DFT results

Ga4Nb2Sc in I4/mmm by DFT (r2SCAN) => mean Bader basin volume (Sc) 12.3 Å³, mean Bader basin volume (Nb) 16.5 Å³, mean Bader basin volume (Ga) 18.9 Å³
Cu2S4Ta in P-42m by hybrid DFT (HSE06) => computed band gap 0.00 eV
TbPO4 in P21/c by DFT (r2SCAN) => electron density of states mass 1.7 m_e, effective density of conduction states at 300 K 5.4e+19 per cm³, distance to the next conduction band 0.01 eV, hole mass 4.7 m_e, hole density of states mass 6.4 m_e, effective density of valence states at 300 K 4e+20 per cm³
CuSeTe2Y4 in P2/m by r²SCAN+rVV10 => mean Bader charge (Y) 1.66 e, mean Bader charge (Cu) -2.10 e, mean Bader charge (Te) -1.46 e, mean Bader charge (Se) -1.60 e
CuSn in Pnma by DFT (r2SCAN) => mean Bader basin volume (Cu) 14.7 Å³, mean Bader basin volume (Sn) 22.5 Å³
BeNNa in Cmce by DFT (r2SCAN) => mean Bader charge (Na) 0.82 e, mean Bader charge (Be) 1.68 e, mean Bader charge (N) -2.51 e
Cs2KSn2Cl7 in I4/mmm by r²SCAN+rVV10 => computed least direct gap 1.51 eV, computed band gap with spin-orbit coupling 1.30 eV
Fr2LiLuCl6 in Fm-3m by r²SCAN + SOC => valence spin splitting 0.00 meV, valence spin splitting coefficient α 0.00 eV Å, conduction split off energy 0.19 eV, conduction spin splitting 0.00 meV, conduction spin splitting coefficient α 0.00 eV Å
CeNiRbSe3 in Cmcm by r²SCAN+rVV10 => electron density of states mass 8.5 m_e, effective density of conduction states at 300 K 6.2e+20 per cm³, distance to the next conduction band of its spin 0.00 eV, hole mass 8.9 m_e, hole density of states mass 10 m_e, effective density of valence states at 300 K 8e+20 per cm³
Mn2Na2Se6U in C2/m by r²SCAN+rVV10 => nearest neighbours (Mn–Se) 2.60 Å, nearest neighbours (U–Se) 2.73 Å, nearest neighbours (Na–Se) 2.92 Å
Ga3PdPtRhSc3 in P-6 by DFT (r2SCAN) => elastic constant (C11) 205 GPa, elastic constant (C12) 106 GPa, elastic constant (C13) 110 GPa, elastic constant (C33) 120 GPa, elastic constant (C44) 54.2 GPa
Cs5Au4Br in Immm by DFT (r2SCAN) => mean Bader charge (Cs) 0.80 e, mean Bader charge (Au) -0.79 e, mean Bader charge (Br) -0.84 e
AlPd6V in P4/mmm by DFT (r2SCAN) => states at the Fermi level per eV per atom of its element (V 3d) 1.13, states at the Fermi level per eV per atom of its element (Pd 4d) 0.51, states at the Fermi level per eV per atom of its element (Al 3p) 0.092
rutile MoO2 in P4_2/mnm by r²SCAN+U => quadrupole coupling size (O) 0.631 MHz, highest NQR line (O) 0.182 MHz
BRu in Immm by DFT (r2SCAN) (remark: metallic, and in good metals electrons carry most of the heat) => electronic thermal conductivity by Wiedemann Franz at 300 K 110 W/(m K), bulk over shear modulus 1.95, longitudinal sound speed 7.54 km/s, transverse sound speed 4.16 km/s, mean sound speed 4.64 km/s, Debye temperature 636 K, minimum lattice thermal conductivity 1.9 W/(m K)
Ce2O6Pa in Immm by DFT (r2SCAN) => mean Bader basin volume (Ce) 15.7 Å³, mean Bader basin volume (Pa) 15.1 Å³, mean Bader basin volume (O) 12.7 Å³